Computed values

| crystal | symmetry | case | theory | remark | result |
|---|---|---|---|---|---|
| barium disulfide(100) | Cmmm | t_film = 8.6 Å | HSE06@PBE | - | theoretical minimum direct energy gap 1.944 eV |
| Ga₂InAl₅N₆As₂ | Imm2 | - | DFT (PBEsol) | - | formation energy referenced to the Amm2 phases of In₃GaN₃As and Al₃GaN₃As -26.20 meV atom⁻¹ |
| GaAl4P5 | I-4 | neutral Al vacancy, 30-atom cell, from the pure elements | DFT (PBE) | - | E_f 5.07 eV |
| InGa₃S₄ (indium gallium sulfide) | P3m1 | As(S) center (site 2 of 4), 1 in every 16 substituted | rev-vdW-DF2 | doubtful: the moment doesn't fit the electron count, so bands are partly filled on this k-mesh | net μ_spin per cell 0.556 μ_B; maximum atom-resolved spin moment 0.061 μ_B |
| MoWS₃Se | Cm | 2D form, 2-layer-thick film | PBE+D3(BJ) | doubtful | ionisation energy 5.60 eV |
| MgZnO₂ (magnesium zinc oxide) | P3m1 | (11-20) surface plane, t_film = 9.8 Å | r2SCAN meta-GGA | - | ionisation energy 5.88 eV |
| tetragonal rutile vanadium dioxide | - | In(V) center, 1 in every 8 substituted | LAK | doubtful: it includes the strain energy of another functional's geometry | ΔE_sub 2.98 eV |
| BaSrTa₂O₆ (barium strontium tantalum oxide) | P4/mmm | neutral V(O) center (site 2 of 3), 30-atom supercell | r2SCAN meta-GGA | - | mean density of states in a window of roughly ±0.4 eV centred on E_F 0.293 states/eV per atom |
| CePt₂Si₂ (cerium platinum silicide) | P4/nmm | (100) surface plane, t_film = 6.3 Å | DFT (PBEsol) | - | mean density of states in a window of roughly ±0.2 eV centred on E_F 1.848 states/eV per atom |
| TiMoN₂ (titanium molybdenum nitride) | P-6m2 | - | PET-OMAD-S (machine-learned potential) | - | ΔE_f -1.24 eV per atom |
| Rb₃TaO₈ (rubidium tantalum oxide) | I-42m | neutral V(Rb) center (8-fold site), 24-atom cell, chemical potentials of the pure elements | r2SCAN meta-GGA | - | E_f 4.40 eV |
| α-silicon nitride | - | C(N) center (site 2 of 4), 1 in every 16 substituted | revTPSS | - | maximum atom-resolved spin moment 0.359 μ_B |
| MgSiN2 | - | (110) film, about 10 Å thick (on the ordered crystal's own axes), with Ge for the outermost Mg | DFT (PBEsol) | - | ionisation energy 5.47 eV |
| 4H-Ge | P63/mmc | neutral Ge vacancy (site 2 of 2), 32-atom cell, from the pure elements | DFT (PBEsol) | doubtful: it includes the strain energy of another functional's geometry | E_f 2.37 eV |
| Ti-Mo-Co-Al compound TiMoCoAl₅ | P4/mmm | neutral V(Ti) center, 32-atom cell, chemical potentials of the pure elements | PET-OMat-S (machine-learned potential) | - | E_f 2.47 eV |
| Hf₂Zr₂N₃ (hafnium zirconium nitride) | R3m | (11-20) surface plane, t_film = 8.1 Å | DFT (PBE) | - | mean density of states in a window of roughly ±0.2 eV centred on E_F 0.598 states/eV per atom |